1. ScInSi2O7 (Imma): vdW-DF (remark: doubtful: it includes the strain energy of another functional's geometry) formation energy -2.72 eV/atom
2. Sn2InZr (P4/mmm): MACE-MPA-0 (machine-learned potential) formation energy -0.24 eV/atom
3. ZnInLaSe3 (P21/m): DFT (r2SCAN) formation energy -1.26 eV/atom
4. SnGeTe4 (I-4): DFT (LDA) formation energy 0.01 eV/atom
5. InCrHf2 (P4/mmm): PET-OMat-S (machine-learned potential) formation energy -0.05 eV/atom
6. PdTi5Sb2 (I4/mcm): r2SCAN+SOC (remark: doubtful: it includes the strain energy of another functional's geometry) formation energy -0.54 eV/atom
7. Ba2Ca7 (P-31m): SevenNet-l3i5 (machine-learned potential) formation energy 0.02 eV/atom
8. NbTaN (Cm): DFT (LDA) (remark: doubtful: it includes the strain energy of another functional's geometry) formation energy -1.23 eV/atom
9. Sc2N (P63mc): optPBE-vdW (remark: doubtful: it includes the strain energy of another functional's geometry) formation energy -1.36 eV/atom
10. AlIn3Sc4N8 (R3m): DFT (r2SCAN) formation energy -1.19 eV/atom
11. ScHf4Zn5 (P4/mmm): hybrid DFT (HSE06) (remark: doubtful: it includes the strain energy of another functional's geometry) formation energy -0.22 eV/atom
12. Sn3Au4Sb (Pmm2): MS0 formation energy -0.19 eV/atom
13. UNCl (P4/nmm): hybrid DFT (HSE06) (remark: doubtful: it includes the strain energy of another functional's geometry) formation energy -2.03 eV/atom
14. Al6Pd4NbHf5 (Amm2): r2SCAN+SOC (remark: doubtful: it includes the strain energy of another functional's geometry) formation energy -0.51 eV/atom
15. Zn4Cd2S3Se3 (Cm): DFT (r2SCAN) formation energy -0.85 eV/atom
16. Al7Cu3Ni4 (Amm2): MACE-MPA-0 (machine-learned potential) formation energy -0.46 eV/atom
17. SrPtAl2Si (I4mm): OFR2 (remark: doubtful: it includes the strain energy of another functional's geometry) formation energy -0.80 eV/atom
18. Al3In3ScN7 (Cm): MS0 (remark: doubtful: it includes the strain energy of another functional's geometry) formation energy -0.82 eV/atom
19. PbSnSTe (P21/m): TM (remark: doubtful: it includes the strain energy of another functional's geometry) formation energy -0.42 eV/atom
20. Mo3TaS4Se4 (Pm): HSE06+D3(BJ) (remark: doubtful: it includes the strain energy of another functional's geometry) formation energy -0.94 eV/atom
21. Mg6Si2SO (C2/m): revTPSS (remark: doubtful: it includes the strain energy of another functional's geometry) formation energy -0.74 eV/atom
22. MnAgIn2SeS3 (Cm): DFT (PBEsol) formation energy -0.38 eV/atom
23. TaMo (P4mm): DFT (r2SCAN) formation energy -0.16 eV/atom
24. InPdBa (C2/m): hybrid DFT (HSE06) (remark: doubtful: it includes the strain energy of another functional's geometry) formation energy -0.72 eV/atom
25. Mg2BrI3 (Pm), nanosheet, 1L: DFT (LDA) (remark: doubtful: it includes the strain energy of another functional's geometry) formation energy -1.47 eV/atom
26. Mn8N (Fm-3m): BEEF-vdW (remark: doubtful: it includes the strain energy of another functional's geometry) formation energy -0.08 eV/atom
27. ZrTi2Co3Cu6 (Fmmm): DFT (r2SCAN) formation energy -0.10 eV/atom
28. Ag3CuLi4Sr4O8 (Pm): hybrid DFT (HSE06) formation energy -1.65 eV/atom
29. Sc2YN3 (P4/nmm): DFT (PBEsol) formation energy -1.97 eV/atom
30. MgK2GeSe4 (I-42m): TM (remark: doubtful: it includes the strain energy of another functional's geometry) formation energy -1.03 eV/atom
31. NiGe4 (P4/nbm): SevenNet-0 (machine-learned potential) formation energy -0.04 eV/atom
32. AlZnPS (R3m): r2SCAN+D3(BJ)-ATM formation energy -0.89 eV/atom